DFT results

Q: What does DFT-LDA give for SrZnWO₅ [C2/c]?
A: The computed band-gap energy is 2.57 eV.

Task: estimate the DFT (PBEsol) result for RbK3Br4F4 [Amm2].
Answer: ε(0) 8.7

Task: estimate the MACE-MPA-0 (machine-learned potential) result for GeP2 [Pa-3] (at 8 GPa).
Answer: V/N 16.7 A^3/atom

Task: estimate the HSE06@PBE result for KN₃ [P4/mmm].
Answer: computed smallest direct gap 4.822 eV